DFT results

Compound	Space group	Method	Result
HfVPd6	P4/mmm, #123	r²SCAN	Im ε_inter at ħω = 0.5 eV 25; Im ε_inter at ħω = 0.75 eV 22; Im ε_inter at ħω = 1 eV 15; Im ε_inter at ħω = 1.25 eV 19; Im ε_inter at ħω = 1.5 eV 23; Im ε_inter at ħω = 2 eV 40
Fr3KH4	Cmmm	HSE06	computed energy band gap 2.60 eV
SrTi2O5	Cmcm, #63	r²SCAN	V_zz at the Sr nucleus -12.1 ×10²¹ V/m²; electric field gradient asymmetry η at the strontium nucleus 0.63; Sr quadrupolar coupling constant C_Q (absolute value) 88.9 MHz; maximum strontium nuclear quadrupole resonance (NQR) frequency 14.3 MHz; V_zz at the Ti nucleus -1.75 ×10²¹ V/m²; electric field gradient asymmetry η at the titanium nucleus 0.97
Cs3Rb2NaBr6	C2/m, #12	r2SCAN+rVV10	Bader partial charge averaged over Cs sites 0.83 e; Bader partial charge averaged over Rb sites 0.83 e; Bader partial charge averaged over Na sites 0.89 e; Bader partial charge averaged over Br sites -0.84 e
Y2H4S	R-3m, #166	r²SCAN	density-of-states mass of conduction electrons 1.8 m₀; N_c at 300 K 6.3e+19 cm⁻³; spacing of the two lowest CBs 0.00 eV; hole mass 0.16 m₀; valence-band density-of-states effective mass 0.25 m₀; valence band effective density of states N_v at 300 K 3.1e+18 cm⁻³
Tl2FeCl4	P21	r2SCAN+U+rVV10	ΔE to next VB (same spin) 0.77 eV
BaHgF4	C2/c, #15	r2SCAN + SOC	magnitude of the valence-band spin splitting 0.00 meV; valence-band linear Rashba/Dresselhaus spin-splitting coefficient 0.00 eV Å; conduction-band spin splitting Δ_c 0.00 meV; CB spin-splitting coefficient α 0.00 eV Å
TlMg4Mn6O15	R32	r2SCAN+U	number of 6s electrons per thallium atom in filled states 1.9; VBM-referenced center of mass of the occupied Tl 6s partial DOS -3.73 eV; number of 6p electrons per thallium atom in filled states 0.5; VBM-referenced center of mass of the occupied Tl 6p partial DOS -3.67 eV; number of 3d electrons per manganese atom in filled states 4.9; VBM-referenced center of mass of the occupied Mn 3d partial DOS -4.13 eV